Y2ZrN (space group Immm), face: (0 1 0) by DFT (r2SCAN) → share of the equilibrium shape on {010} 13 %
orthorhombic NbMoB (space group No. 63), face: (0 1 0) by DFT (PBEsol) → share of the equilibrium shape on {010} 3 %